Simulation summary

Q: What does r²SCAN give for Ge at the (21-31) twin boundary in hcp Ru (Γ = 1/0.93 atoms/nm²) (remark: not checked against measurements; the host has moments that may be an artifact)?
A: The ΔE_seg,FS from substitutional bulk Ru, solute in as-cleaved position, negative if bound is -2.38 eV.